First-principles data

| formula | space group | system | method | remark | result |
|---|---|---|---|---|---|
| monoclinic HfO$_2$ | P2$_1$/c | defect pair of lanthanum substituting for hafnium and carbon substituting for oxygen, at the O site with 3 Hf neighbors (average distance 2.08 Å), spin moment 2 μB in the +1 charge state and 1 μB in the 0 charge state, with the 0 charge state in a metastable structure | DD-r2SCAN | it has rearranged away from the named sites; one charge is never the lowest (negative U) | mass-weighted displacement ΔQ between the charge states (+1/0) 3.41 amu^½ Å; largest displacement of an atom between the charge states (+1/0) 0.17 Å |
| α-cristobalite SiO$_2$(101) with a single-silanol density of 4.9 nm⁻² | - | band of the O-H stretch of weakly hydrogen-bonded OH bonded to Ga and Si (one mode per cell) at the reacting site before the step Ga-O-H* + HfCl4 → Ga-O-HfCl3* + HCl (earlier: GaMe3 binds at O-H and loses Me as CH4, then H2O replaces the grafted group's Me with OH, releasing CH4 (twice)), computational cell 1.6 nm² in area | DFT (PBEsol) | such values missed their lab check in r2SCAN+rVV10; another conformer than in r2SCAN+rVV10 | harmonic wavenumber 3160 cm-1 |